First-principles data

At the PBEsol level, Co3 Cu5 Ru4 [#156] shows a C13 of 128.0 GPa, a C33 of 369.9 GPa, a C44 of 77.97 GPa, a maximum local spin moment of 1.694 Bohr magnetons, a Voigt-Reuss-Hill Poisson ratio ν_VRH of 0.307 and a longitudinal sound velocity vl (polycrystalline) of 5.871 km s⁻¹. At the r²SCAN level, FeIr4Mg3 [P4/mmm] shows a C13 of 134.8 GPa, a C33 of 248.1 GPa, a C44 of 117.1 GPa, a maximum local spin moment of 3.332 Bohr magnetons, a Voigt-Reuss-Hill Poisson ratio ν_VRH of 0.281 and a longitudinal sound velocity vl (polycrystalline) of 4.784 km s⁻¹. At the r2SCAN+rVV10 level, Al4 Co3 Cu1 [#156] shows a C13 of 87.30 GPa, a C33 of 177.0 GPa, a C44 of 48.96 GPa, a maximum local spin moment of 1.837 Bohr magnetons, a Voigt-Reuss-Hill Poisson ratio ν_VRH of 0.320 and a longitudinal sound velocity vl (polycrystalline) of 5.978 km s⁻¹. At the r²SCAN level, Sc3Cu4 [I4/mmm] shows a C13 of 75.06 GPa, a C33 of 134.9 GPa, a C44 of 49.62 GPa, a maximum local spin moment of 0.337 Bohr magnetons, a Voigt-Reuss-Hill Poisson ratio ν_VRH of 0.304 and a longitudinal sound velocity vl (polycrystalline) of 5.170 km s⁻¹. According to PBEsol, MgAl2GeO6 [R-3] has a C13 of 44.43 GPa, a C33 of 186.3 GPa, a C44 of 47.39 GPa, a median energy of optical excitations of 11.61 eV, a Voigt-Reuss-Hill Poisson ratio ν_VRH of 0.244 and a longitudinal sound velocity vl (polycrystalline) of 7.959 km s⁻¹. According to PBEsol, Ag1 Lu1 Se2 [#113] has a C13 of 47.92 GPa, a C33 of 83.27 GPa, a C44 of 34.79 GPa, a Voigt-Reuss-Hill Poisson ratio ν_VRH of 0.286, a longitudinal sound velocity vl (polycrystalline) of 3.572 km s⁻¹ and a polycrystalline shear wave velocity of 1.955 km s⁻¹. At the PBEsol level, Hf2CoAl3 [P63/mmc] shows a C13 of 80.24 GPa, a C33 of 259.6 GPa, a C44 of 103.2 GPa, a maximum local spin moment of 0.530 Bohr magnetons, a Voigt-Reuss-Hill Poisson ratio ν_VRH of 0.224 and a longitudinal sound velocity vl (polycrystalline) of 5.520 km s⁻¹. According to PBEsol, Ag1 Ir6 Ni1 [#123] (on the lattice of PtAgIr6) has a C13 of 203.9 GPa, a C33 of 385.4 GPa, a C44 of 135.8 GPa, a maximum local spin moment of 0.759 Bohr magnetons, a Voigt-Reuss-Hill Poisson ratio ν_VRH of 0.307 and a longitudinal sound velocity vl (polycrystalline) of 4.715 km s⁻¹. According to PBEsol, Ir2 Ru1 Zr1 [#123] has a C13 of 224.2 GPa, a C33 of 412.9 GPa, a C44 of 194.0 GPa, a Voigt-Reuss-Hill Poisson ratio ν_VRH of 0.287, a longitudinal sound velocity vl (polycrystalline) of 5.457 km s⁻¹ and a polycrystalline shear wave velocity of 2.982 km s⁻¹. According to r²SCAN, Fe7 Ni2 [#164] has a C13 of 96.79 GPa, a C33 of 321.2 GPa, a C44 of 78.79 GPa, a maximum local spin moment of 3.020 Bohr magnetons, an orbital moment of the most magnetic element of 0.048 Bohr magnetons and a Voigt-Reuss-Hill Poisson ratio ν_VRH of 0.291. At the PBEsol level, ordered Cs0.5K0.5ZnSb [#164] shows a C13 of 7.83 GPa, a C33 of 33.60 GPa, a C44 of 12.10 GPa, a Voigt-Reuss-Hill Poisson ratio ν_VRH of 0.220, a longitudinal sound velocity vl (polycrystalline) of 3.371 km s⁻¹ and a polycrystalline shear wave velocity of 2.019 km s⁻¹. According to BLYP, MgZn3Se4 [P-4m2] has a C13 of 47.63 GPa, a C33 of 76.28 GPa, a C44 of 34.53 GPa, a Voigt-Reuss-Hill Poisson ratio ν_VRH of 0.311, a longitudinal sound velocity vl (polycrystalline) of 4.479 km s⁻¹ and a polycrystalline shear wave velocity of 2.345 km s⁻¹.